When nisbite (NiSb<sub>2</sub>) is calculated with DFT-PBEsol, the D(E) averaged from about 0.2 eV below to about 0.2 eV above E<sub>F</sub> is 0.433 states/eV per atom.

When a (001) thin film of VC (~8 Å thick, outermost V replaced by Zr) is calculated with rev-vdW-DF2, the D(E) averaged from about 0.2 eV below to about 0.2 eV above E<sub>F</sub> is 0.480 states/eV per atom.

When the (010) facet of PdNiGe<sub>2</sub> (Pmc2<sub>1</sub>) (18.0 Å thick film) is calculated with optB88-vdW, the D(E) averaged from about 0.2 eV below to about 0.2 eV above E<sub>F</sub> is 0.403 states/eV per atom.

When the (111) facet of Ag (7.0 Å thick film) is calculated with DFT-PBE, the D(E) averaged from about 0.2 eV below to about 0.2 eV above E<sub>F</sub> is 0.300 states/eV per atom.

We ran DFT-PBEsol on the (11-20) surface of GaBSb2 (R3m) (6.0 Å film) (remark: doubtful) and found that its D(E) averaged from about 0.2 eV below to about 0.2 eV above E<sub>F</sub> is 0.110 states/eV per atom.

When the (001) surface of Re2SiGe (P21) (9.7 Å film) is calculated with PBEsol+SOC, the D(E) averaged from about 0.2 eV below to about 0.2 eV above E<sub>F</sub> is 0.690 states/eV per atom.

We ran PBE+D3(BJ) on a 2D sheet of RuPd<sub>4</sub>AlI<sub>2</sub> (I4/mmm) (1-layer) and found that its D(E) averaged from about 0.2 eV below to about 0.2 eV above E<sub>F</sub> is 0.856 states/eV per atom.

When the (11-20) facet of ordered NiSe<sub>0.5</sub>S<sub>0.5</sub> (P-6m2) (3.6 Å thick film) is calculated with DFT (LDA), the D(E) averaged from about 0.2 eV below to about 0.2 eV above E<sub>F</sub> is 1.010 states/eV per atom.

When PdRu<sub>3</sub> (Pm-3m) is calculated with DFT-PBE, the D(E) averaged from about 0.2 eV below to about 0.2 eV above E<sub>F</sub> is 1.168 states/eV per atom and the mean Fermi velocity ⟨v<sub>F</sub>⟩ is 5.164 10⁵ m/s.

We ran DFT-r2SCAN on the (100) facet of V<sub>3</sub>B<sub>4</sub> (Immm) (5.9 Å thick film) and found that its D(E) averaged from about 0.2 eV below to about 0.2 eV above E<sub>F</sub> is 0.479 states/eV per atom.

When the (010) surface of WMoSi4 (Cmmm) (11.7 Å film) is calculated with r2SCAN+SOC, the D(E) averaged from about 0.2 eV below to about 0.2 eV above E<sub>F</sub> is 0.289 states/eV per atom.

When Ag2CuSn (Pmmn) is calculated with RPBE, the D(E) averaged from about 0.2 eV below to about 0.2 eV above E<sub>F</sub> is 0.299 states/eV per atom.

When the (001) facet of SrAg<sub>2</sub>Hg (Cmcm) (7.5 Å thick film) is calculated with DFT-r2SCAN, the D(E) averaged from about 0.2 eV below to about 0.2 eV above E<sub>F</sub> is 0.529 states/eV per atom.

When the (010) facet of ζ-Fe2N-type W<sub>2</sub>C (12.1 Å thick film) is calculated with DFT-PBE, the D(E) averaged from about 0.2 eV below to about 0.2 eV above E<sub>F</sub> is 0.536 states/eV per atom.

We ran DFT-PBEsol on the (001) facet of rock-salt HfN (Fm-3m) (6.8 Å thick film) and found that its D(E) averaged from about 0.2 eV below to about 0.2 eV above E<sub>F</sub> is 0.316 states/eV per atom.

When TaSi<sub>2</sub> (Fddd) is calculated with DFT-PBE, the D(E) averaged from about 0.2 eV below to about 0.2 eV above E<sub>F</sub> is 0.284 states/eV per atom.